Simulation summary

1. ordered Mg<sub>0.2</sub>Zn<sub>0.8</sub>S (I-4): r2SCAN+rVV10 heat of formation -1.10 eV per atom
2. AgGaSnSiP4 (I-4): DFT-r2SCAN heat of formation -0.21 eV per atom
3. MgBeMn<sub>2</sub>Al<sub>4</sub>Mo<sub>3</sub>O<sub>16</sub> (P3m1): DFT-HSE06 heat of formation -2.51 eV per atom
4. BaLa<sub>2</sub>S<sub>2</sub>F<sub>4</sub> (I4/mmm): DFT-r2SCAN heat of formation -3.68 eV per atom